Calculations on the (0001) surface of ScAl2Si2 (space group P-3m1) (6.2 Å film) with HSE12 yield a density of states within about 0.2 eV of the Fermi level of 0.409 states/eV per atom.